Computed values

hexagonal Zr4AuGaN2(11-20) (space group P-6m2) (film thickness 8.1 Å) was studied in PBEsol, where its surface energy γ equals 1.92 J/m^2.
tetragonal MgSO4(100) (space group I-4) (film thickness 13.1 Å) was studied in r2SCAN, where its surface energy γ equals 0.48 J/m^2.
Within PBEsol, orthorhombic Ti2ZnO(001) (space group Cmcm) (film thickness 4.1 Å) is found to have a surface energy γ of 1.48 J/m^2.
The (110) surface of ScRu2Bi (space group Fm-3m) (9.1 Å film) was studied in HSE06 (remark: doubtful: it includes the strain energy of another functional's geometry), where its surface energy γ equals 1.75 J/m^2.